| Formula | Space group | System | Functional | Remark | ⁹¹Zr nuclear quadrupole coupling constant (NQCC) [MHz] |
|---|---|---|---|---|---|
| monoclinic zirconium oxide | #14 | Ge_Zr–Ta_Zr, charge 0, spin 1/2, about C1 symmetry, nucleus: Zr with 7 O at 2.05 to 2.28 Å, 3.65 Å from the atom with the most spin | DD-PBE0 on HSE06 geometries | not checked against measurements; this charge is never the stable one | -20.3 |